Simulation summary

bixbyite In2O3 (Ia-3), Li on In's site, on the In site with 6 O neighbours at a mean 2.19 Å, net spin 1 μB at charge +1 and 0 μB at charge 0 / HISS (remark: the same atoms are lower as another defect; the host also self-traps holes; such values missed their lab check) / vertical transition energy for radiative hole capture, initial charge state 0: 0.22 eV / vertical valence-band-to-defect transition energy, initial charge +1: 2.45 eV
OH/NH-covered β-Si3N4(0001), with 6.0 OH nm⁻² and 6.0 NH nm⁻², reaction N-H* + Ru(dmpd)2 → N-Ru(dmpd)* + Hdmpd (Ru(dmpd)2 = bis(2,4-dimethylpentadienyl)ruthenium), 1.50 nm² cell / ωB97M-V//r2SCAN+rVV10 (remark: r2SCAN+rVV10 missed its lab check on barriers; a higher saddle may lie on the way; the slab has a lower form) / activation energy from the adsorbed state: 2.39 eV / apparent activation energy relative to the separated reactants: 1.40 eV
gaseous NbMeF4 / PBE0-D3(BJ) / permanent dipole moment: 1.53 D / HOMO level: -9.32 eV / calculated H-L gap: 6.36 eV / zero-point energy (ZPE): 116.2 kJ/mol / standard entropy S° at 298 K: 379 J/(mol K) / wavenumber of the strongest IR-active mode in the harmonic approximation: 744 1/cm
HN(CH3)2 on Al/Co-terminated CoAl(110) / detailed balance with unit sticking on rev-vdW-DF2 (remark: this method missed its lab check on binding energies) / log10 of the rate constant for desorption in s⁻¹ at 200 °C: 6.6 / log10 of the rate constant for desorption in s⁻¹ at 300 °C: 8.4 / log10 of the rate constant for desorption in s⁻¹ at 400 °C: 9.7
gaseous methylaluminium (AlMe), C atom (bonded to 3 H and Al), isolated molecule / RPBE ΔSCF on r2SCAN+rVV10 geometries (remark: its lab check passed, but lacked some of these elements) / C 1s binding energy (referenced to the vacuum level, calibrated to one measured line): 289.37 eV / C 1s core-level shift with respect to C bound to 4 H atoms in gaseous CH4: -1.47 eV
Cu2O(100) (native Cu oxide model, 5.6 bridging OH/nm²) vs. a-SiO2 (4.1 OH/nm²), initial uptake of HfCl4 after the inhibitor (dimethylamino)trimethylsilane (100 Pa; a layer with a one-molecule gap in each cell wherever it stays), precursor at 10 Pa / transition-state theory on rev-vdW-DF2//r2SCAN+rVV10 (no better than guessing on published processes) (remark: this method missed its lab check on sticking probabilities; first steps on ideal surfaces, not a film's selectivity; one patch of a glass that a learned potential made; the slab has a lower form; this approach missed its lab check on selectivity; uptake on SiO2 may be too high) / log10(rate on oxidised Cu / rate on SiO2) at 150 °C: 2.9
amorphous Ga-Zn oxide (Ga:Zn = 2:1), Ga atom (neighbours O at 1.91, 1.92, 2.11 and 2.17 Å; H at 1.54 Å; nearest metal Ga at 2.83 Å; 1.54 Å from the defect) at an O vacancy holding one H (charge -1; as H on metal; the missing O was bonded to 3 Ga; nearest metals Ga at 1.4 Å, Ga at 1.6 Å, Ga at 2.2 Å, Ga at 3.4 Å and Zn at 3.4 Å) / r2SCAN ΔSCF (remark: not checked against measurements; a learned potential made the glass; metals trap two of the electrons, and in HSE06 such forms are almost never as stable as charge +1; without the cell's charged background, about 0.2 eV higher per unit of positive charge) / XPS chemical shift ΔE_b of the Ga 2p level relative to its mean in the defect-free film: 0.01 eV
Si-doped t-HfO2 (P42/nmc, 6.25% Si on cation sites), clamped to the polar phase's (111) plane at +3% biaxial strain, in its own lowest orientation, one quasi-random Hf30Si2O64 cell / PBEsol (remark: the same calculation in r2SCAN+rVV10 missed its lab check; the tetragonal cell is distorted, and is tetragonal only on average) / direction-averaged clamped-strain static permittivity: 27.4 / strain-clamped static relative permittivity normal to the film, c axis at about 55° to the normal: 23.2 / lowest principal clamped static permittivity ε^S: 20.7 / intermediate principal value of the clamped static dielectric tensor: 26.3 / ε_max^S (static, largest principal value): 35.0
dimerized Si(100)-(2×1) surface saturated with one H atom per dimer atom, reaction Si-H* + HfCp2Cl2 → Si-Cl* + HfH(C5H5)2Cl (HfCp2Cl2 = dichlorobis(cyclopentadienyl)hafnium), 1.18 nm² cell / r2SCAN+rVV10 (remark: not checked against measurements) / reaction energy before product desorption, relative to the separated reactants: 0.33 eV / energy of the separated products relative to the separated reactants: 0.80 eV / energy required to desorb the gaseous product: 0.46 eV
P42/nmc-phase Hf0.5Zr0.5O2 with 1.56% O-site vacancies left uncompensated, clamped to the polar phase's (001) plane at -2% biaxial strain, in its own lowest orientation, one quasi-random Hf16Zr16O63 cell / HSE06 on r2SCAN+rVV10 geometries (remark: the same calculation in r2SCAN+rVV10 missed its lab check) / energy relative to the polar orthorhombic Pca2_1 film: 39.6 meV per formula unit
gas-phase reaction Nb((CH3)3CN)(N(CH3)2)3 → NbH((CH3)3CN)(N(CH3)2)2 + CH3NCH2 / r2SCAN-D4//PBE0-D3(BJ) (remark: not checked against measurements) / molar enthalpy of reaction at 298 K: 184.2 kJ/mol
decomposition of chemisorbed or physisorbed AlHI2 to surface-bound AlI2 and H on Al/Ir-terminated IrAl(110) / optB88-vdW//rev-vdW-DF2 (remark: the same calculation in rev-vdW-DF2 missed its lab check; a bond is so stretched that an adsorbate may be little more than its pieces) / activation barrier relative to the adsorbed reactant: 0.21 eV